Computed values

Within r2SCAN, orthorhombic CoGeTi2 (No. 26) is found to have a DOS within ~0.4 eV of EF of 0.824 states/eV per atom. Within r²SCAN+SOC, hexagonal CaLaPt4Sn2 (No. 187) is found to have a DOS within ~0.4 eV of EF of 0.480 states/eV per atom. tetragonal Ag3Sc2 (No. 139) was studied in r²SCAN+D3(BJ)-ATM+SOC, where its DOS within ~0.4 eV of EF equals 0.633 states/eV per atom. Within r²SCAN+rVV10, neutral V(Sn) in hexagonal CoIr2Sc3Sn3 (No. 189) (27-atom cell) is found to have a DOS within ~0.4 eV of EF of 0.477 states/eV per atom, a spin polarization near EF of -6.49 %, a net magnetic moment of the simulation cell (spin only) of 1.706 μB and a max. atomic spin moment ms of 0.832 μB.